First-principles data

When CuIn₃P₂S₂ (#115) is calculated with r2SCAN, quasi-harmonic to first order, the axial thermal expansivity (1/c)(dc/dT) at 300 K from the r2SCAN meta-GGA is 5.4 ×10⁻⁶ K⁻¹. When CaZn7O8 (P3m1) is calculated with r2SCAN, quasi-harmonic to first order, the axial thermal expansivity (1/c)(dc/dT) at 300 K from the r2SCAN meta-GGA is 3.7 ×10⁻⁶ K⁻¹. We ran r2SCAN, quasi-harmonic to first order on B₄RhY (#65) and found that its axial thermal expansivity (1/c)(dc/dT) at 300 K from the r2SCAN meta-GGA is 9.5 ×10⁻⁶ K⁻¹.